cubic GeO [#198]; HSE; mean atomic volume 14.4 A^3/atom
orthorhombic Cu2SiO3 [#36], (100) biaxial strain, ε = -1.6%; HSE06+D3(BJ); lowest zone-center optical phonon frequency (negative if imaginary) 54.23 cm⁻¹